First-principles data

A Ga atom (in C4H10Ga; bonded to 2 C, and to 2 N of the surface) of the adsorbed product of the step N-H* + GaEt3 → N-GaEt2* + C2H6 on Si₃N₄(0001) (β phase, NH₂: 6.0 nm⁻², NH: 6.0 nm⁻²) (at a coverage of 0.67/nm²) was studied in r²SCAN+rVV10 (remark: the product may have lower forms), where its length of the shortest gallium–carbon bond equals 1.99 Å, its longest Ga-C bond distance equals 2.02 Å, its shortest adsorbate–surface Ga–N distance equals 1.98 Å, its maximum Ga–N bond distance to the substrate equals 2.11 Å and its height along the surface normal, measured from the adsorbate-free slab's topmost heavy atom equals 0.4 Å.

A Ga atom (bonded to 2 C, and to 2 Ru and Al of the surface) of intact adsorbed GaEt3 on pristine RuAl(110) (at a coverage of 1.00/nm²) was studied in r²SCAN+rVV10 (remark: partly dissociated, with a bond stretched by over 18%; at best metastable, as a reacted form is lower), where its length of the shortest gallium–carbon bond equals 2.00 Å, its longest Ga-C bond distance equals 2.02 Å, its shortest adsorbate–surface Ga–Ru distance equals 2.53 Å, its maximum Ga–Ru bond distance to the substrate equals 2.67 Å, its r(Ga_ads–Al_surf) equals 2.64 Å and its height along the surface normal, measured from the adsorbate-free slab's topmost heavy atom equals 2.1 Å.

Within r²SCAN+rVV10, a Ga atom (bonded to 3 C, and to O of the surface) of intact adsorbed GaEt3 on TiN(111) covered by 2/3 ML O + 1/3 ML OH, both on the N sites that continue the bulk lattice (at a coverage of 1.08/nm²) (remark: an idealized termination) is found to have a length of the shortest gallium–carbon bond of 2.00 Å, a longest Ga-C bond distance of 2.01 Å, a r(Ga_ads–O_surf) of 2.15 Å and a height along the surface normal, measured from the adsorbate-free slab's topmost heavy atom of 2.1 Å.